β-Rb2CO3 (space group Pnma) by HSE06 hybrid DFT -> calculated Eg^dir 5.03 eV
Sc3As2Se (space group Immm) by r2SCAN meta-GGA -> shear modulus 63 GPa, Young's modulus E 152 GPa
MnSn3Ge8Te12 (space group Cm) by r2SCAN+rVV10 -> shear modulus 22 GPa, Young's modulus E 54 GPa
inverse spinel NiFe2O4 (space group Imma), (110) surface, on: anion, u: Fe 1.5 by r2SCAN+U with 1.5 eV on Fe -> anion-site hydrogen adsorption energy ΔE_ads -2.04 eV
disodium trititanate (Na2Ti3O7) (space group P2_1/m) by G0W0 with the Bethe-Salpeter equation (from r2SCAN) -> calculated optical energy gap from BSE on top of G0W0 4.11 eV, lowest direct excitonic transition energy from G₀W₀ and the Bethe–Salpeter equation 4.15 eV, calculated exciton binding energy Eb accounted for in the optical band gap 1.17 eV; vs lab value: optical gap = 3.7 eV (pristine, undoped, UV-vis diffuse reflectance)
MgV2O5 (space group Cmcm) by r2SCANh -> formation energy per atom -2.81 eV/atom
MgO (space group Fm-3m), interstitial B by the study of a defect (r2SCAN, against HSE06's band edges) -> defect formation energy E_f (EF at midgap, most favorable chemical potentials) 4.56 eV, midgap interstitial formation energy E_form relative to the elemental phase 4.52 eV
Y4InTe3 (space group Cmmm) by r2SCAN+rVV10 -> net magnetic moment μ 0.00 Bohr magnetons per atom
ZrTaC2 (space group R-3m) by RPA on RPBE's orbitals, for r2SCAN+rVV10's lowest face -> RPA surface energy 1.99 J/m2
promethium chloride (PmCl3) (space group P6_3/mmc) by r2SCAN+rVV10 -> formation energy per atom -2.56 eV/atom
cubic perovskite BaNbO3 (space group Pm-3m), (100) surface by r2SCAN meta-GGA (remark: on the BaO side of (100), next to Ba and O) -> r2SCAN transition-state energy for H2 dissociation 0.23 eV, r2SCAN dissociative adsorption energy of H2 (adjacent fragments) 0.22 eV
PaMoO5 (space group C2/c) by HSE06 hybrid DFT -> calculated Eg^dir 1.32 eV
SrMg9Al3 (space group C2/m) by r2SCAN meta-GGA -> average volume per atom 22.6 Å^3/atom
V5Mo4Al (space group P4/mmm) by r2SCAN+rVV10 (remark: 56% if the elements aren't told apart) -> relative area of the most exposed facet family in the Wulff construction 28 %
Co8Si31B (space group Pmm2), spin polarization neglected by r2SCAN meta-GGA -> density 4.09 g/cm^3, E_coh 4.80 eV/atom, N(EF) 0.183 per eV per atom
zinc orthosilicate phase III by HSE06 hybrid DFT -> calculated Eg^dir 4.74 eV; vs lab value: Zn2SiO4 (willemite, R-3): band gap = 5.4 eV